r2SCAN gives a neutral native barium interstitial in Au₂BaGeSn in P4/nmm (30-site supercell, all Δμ = 0 relative to the elemental phases) an E_f of 2.2 eV. r2SCAN predicts that Ir₂Rh₇ in P3̄1m has an average volume per atom of 14 A^3/atom.